DFT results

* rhombohedral Mn-Fe-Pd-Ni compound MnFe2Pd3Ni3 (#155): r²SCAN+rVV10 net magnetization 1.44 μ_B/atom
* cubic BaPbUCoO6 (#216): GGA-PBEsol net magnetization 0.30 μ_B/atom